- pristine (100) surface of TiN, reaction [C8H18O3P]* + Ru(tmm)(CO)3 → [C8H18O3P]Ru(tmm)(CO)2* + CO (Ru(tmm)(CO)3 = tricarbonyl(trimethylenemethane)ruthenium) at a full inhibitor layer of octylphosphonic acid (bound by OctPO3H2 → PC8H18O3* + ½ H2; 5.0 per nm²), less one molecule per cell,, 1.78 nm² cell: r2SCAN+rVV10 (remark: not checked against measurements; from a constrained structure, not a true saddle; its electronic state is in doubt) activation barrier (from the adsorbed state) 3.86 eV
- amorphous HfO2 surface bearing 6.7 OH groups per nm², reaction O-H* + HfCpCl3 → O-Hf(C5H5)Cl2* + HCl (HfCpCl3 = trichloro(cyclopentadienyl)hafnium) at a full inhibitor layer of butanethiol (bound by BuSH + OH* → C4H9S* + H2O; 3.3 per nm²), 1.19 nm² cell: HSE06-D3(BJ)//r2SCAN+rVV10 (remark: not checked against measurements; one patch of a glass that a learned potential made) reaction energy (from the separated reactants to the separated products) -0.45 eV
- methylated amorphous SiO2 with 2.8 Si-CH3/nm² and 1.4 OH/nm² (model of SiOCH), dicarbonyl(cyclopentadienyl)cobalt adsorbed on a full inhibitor layer of acetic acid (bound by AcOH + OH* → C2H3O2* + H2O; 0.7 per nm²), 1.45 nm² cell: transition-state theory on rev-vdW-DF2//r2SCAN+rVV10 (remark: not checked against measurements; one patch of a glass that a learned potential made; the slab may have a lower form; with estimated vibrations) Arrhenius activation energy of molecular desorption (250 °C) 0.47 eV, log10 of the rate constant of molecular desorption in s⁻¹ (150 °C) 11.5, log10 of the rate constant of molecular desorption in s⁻¹ (250 °C) 12.6